Simulation summary

| Crystal | Symmetry | Theory | net magnetic moment μ [μ_B/atom] |
|---|---|---|---|
| RhPtInSb | Pmn2$_1$, #31 | r2SCAN+rVV10 | 0.00 |